Calculated properties

Formula & Space group & Method & Result \\
\hline
CuAlSeS & I2$_{1}$2$_{1}$2$_{1}$ & AFQMC on cohesion (against r²SCAN) & correction by AFQMC to the cohesive energy 0.03 eV per atom \\
MgTiN$_{2}$ & R$\bar{3}$m & r²SCANh & theoretical band gap 1.25 eV \\